Computed values

[rev-vdW-DF2] trigonal WHfS4 in P3m1: mean density of states in a window of roughly ±0.2 eV centred on E_F = 0.279 states/eV per atom
[PBE+D3(BJ)] orthorhombic SbB7P8 in Pmm2: volume per atom = 16 Å3/atom
[PBEsol] moissanite-6H (carborundum), -1.2% (11-20) biaxial strain: strain component in the direction normal to (11-20) = 0.456 %
[MEAM (force field)] rhombohedral CoPd in R-3m, uniaxial strain ε = -1% along [0001]: E_strain = 1.316 meV/atom, longitudinal stress in uniaxial tension (+) or compression (−) = -3.178 GPa